When a Ga atom (bonded to 4 O at 1.76 to 1.90 Å) in low-density a-InGaZnO4 model with ρ = 5.53 g·cm⁻³ (defect-free, quenched sample 5) is calculated with r2SCAN with semicore states (remark: such values missed their lab check; a learned potential made the glass), the quadrupole interaction constant C_Q of the ⁷¹Ga nucleus is -29.4 MHz.